crystal  space group  functional  CIELAB lightness L*  a* (CIELAB colour)  b* (CIELAB color)  CIELAB chroma C*
Ir1 Mg6 Zn5  P2/m  r2SCAN meta-GGA  90  1  2  2
Ag1 Au1 Cu1 Zn1  I-4m2  r2SCAN meta-GGA  95  -5  31  31
SrLaNi2Sb2  P-3m1  r2SCAN meta-GGA  66  13  7  15
cubic CoSe2  Pa-3  r2SCAN meta-GGA  72  -4  4  6
Ag4 Au3 In2  P-1  r2SCAN meta-GGA  90  -1  3  3
TeSe  Fm-3m  r2SCAN+rVV10  99  0.00  0.00  0.00
Ga2 Y1 Zn3  C2/m  r2SCAN meta-GGA  81  2  -1  2
La6 S3 Sb1 Se2  C2/m  r2SCAN+rVV10  51  -2  -9  9
Ge4 Ir3 Ru1 Y2  P-4m2  r2SCAN meta-GGA  76  0.00  2  2
Au3 La1 Pt2  Imm2  r2SCAN meta-GGA  78  2  -1  2
B1 C1 Th1  P4_122  r2SCAN meta-GGA  68  3  8  8
Ge1 Ni2 Ti1  P6_3/mmc  r2SCAN meta-GGA  79  -2  0.00  2
C1 Ir2 N1 V4  P-3m1  r2SCAN meta-GGA  86  -1  3  3
Ga2 La8 Sn1  C2/m  r2SCAN meta-GGA  83  0.00  0.00  0.00
Ca1 Ga6 Pt4  P-6m2  r2SCAN meta-GGA  85  -1  12  12
Ba1 La2 Si6  P6/mmm  r2SCAN meta-GGA  80  -1  12  12
Pt1 Zn8  I4/mmm  r2SCAN meta-GGA  91  -1  4  4
Ga1 Zn5  Cmmm  r2SCAN meta-GGA  93  6  2  6
Ca2 Ge3 Pd4 Sb1  P-4m2  r2SCAN meta-GGA  83  -6  21  22
L21 Co2CrSi  -  r2SCAN meta-GGA  74  2  -7  7
In6 La5 Mg1  Immm  r2SCAN meta-GGA  83  -2  4  5
Ga3 La3 Pt2  P-62m  r2SCAN meta-GGA  81  3  14  15
Rh2 Te1  P-62m  r2SCAN meta-GGA  77  1  -2  3
Rh2Zn4GeSi  P-6m2  r2SCAN meta-GGA  74  1  -7  7
Ta4Ru5Zn  P4/mmm  r2SCAN meta-GGA  78  0.00  -1  1
Al2 Au1 La1 Pd1  P4/nmm  r2SCAN meta-GGA  78  1  4  4
Al1 Cu1 Ir1 Mg1  F-43m  r2SCAN meta-GGA  80  7  15  17
Ga4 Pt3 Ru1 Y2  P-4m2  r2SCAN meta-GGA  79  0.00  1  1
BaAuInAl2  I4mm  r2SCAN meta-GGA  80  2  4  4
Sc4Al3Si  Pmm2  r2SCAN meta-GGA  73  1  1  1
Al1 Ba2 Ga3  Cm  r2SCAN meta-GGA  81  0.00  -2  2
Ba2 Cu1 Pt3 Si4  P-4m2  r2SCAN meta-GGA  79  -2  12  13